Calculated properties

| formula | symmetry | case | method | remark | result | experiment |
|---|---|---|---|---|---|---|
| LaIrCoO6 | P312 | - | GGA-PBEsol | - | lattice constant a 5.045 Å; lattice constant c 5.118 Å; density 7.154 g/cm³; mean distance to the nearest neighbour 1.936 Å; shortest distance from Ir to its first shell of neighbours 1.944 Å; longest distance from Ir to its first shell of neighbours 1.944 Å | - |
| SrIrGe3 | I4mm | - | MACE-MPA-0 (machine-learned potential) | - | volume 20.7 Å³ per atom | - |
| Au5Co | Cmmm | - | SevenNet-0 (machine-learned potential) | - | shear modulus (Hill average) 12.22 GPa; Young's modulus (Hill average) 35.65 GPa; Poisson's ratio (Hill average) 0.458; longitudinal speed of sound in a polycrystal 3.070 km/s; transverse speed of sound in a polycrystal 0.853 km/s; elastic Debye temperature 112.2 K | - |
| Au2InSn | R-3m | - | LDA | doubtful: it includes the strain energy of another functional's geometry | energy relative to the Pmmn structure 93.07 meV/atom | - |
| Pt4In3Sn | Fmmm | using the Pt4In3Ga cell parameters | optPBE-vdW | - | calculated band gap 0.00 eV | - |
| Cs2FeBrF6 | I4/mmm | - | LDA | - | net moment 0.50 μB per atom | - |
| Hf2Zr2SSe7 | P3m1 | - | rev-vdW-DF2 | - | volume 24.7 Å³ per atom | - |
| Nb (columbium) | Cccm | - | r²SCAN | - | lattice constant a 2.953 Å; lattice constant b 5.168 Å; lattice constant c 14.55 Å; density 8.338 g/cm³; mean distance to the nearest neighbour 2.828 Å | Nb (Im-3m): density 8.569 g/cm³ (293 K) |
| MnHgCl2 | C2/m | - | SevenNet-0 (machine-learned potential) | doubtful: it relaxed to a cell whose proportions differ from the given one's by over 8% | energy of formation -0.89 eV per atom | - |
| fluorite-type nickel disilicide | - | - | SevenNet-l3i5 (machine-learned potential) | without LO-TO splitting | top optical phonon 274 cm⁻¹ | - |
| VPt2S6 | P-3m1 | - | r2SCAN+D3(BJ) | - | volume 18.3 Å³ per atom | - |
| Tl2TaSBr5 | I4mm | - | GGA-PBEsol | - | energy of formation -0.97 eV per atom | - |